Simulation summary

Formula  Case  Functional  Normal stress (at 18% strain) [GPa]  Normal stress (at 21% strain) [GPa]  Normal stress (at 21.75% strain) [GPa]
Ti substituting for Cu at the Σ5 (310)[001] symmetric tilt grain boundary in fcc Cu  one Ti atom per 0.20 nm² of boundary, pulled along its normal at 0 K with the lateral lattice held, 40-site bicrystal 3.6 Å across at its narrowest with boundaries 12 Å apart, strain counted from the clean bicrystal's length, tension positive  RPBE  15.6  16.5  16.7